First-principles data

The (001) facet of tetragonal Au₃InSb₂ [I4/mmm, no. 139] (8.6 Å thin film) was studied in SOGGA (remark: doubtful: it includes the strain energy of another functional's geometry), where its surface energy σ equals 0.35 J/m2.
Within HSEsol, a 2D sheet of Se₂Ti is found to have a valence band maximum below the vacuum level of 5.38 eV.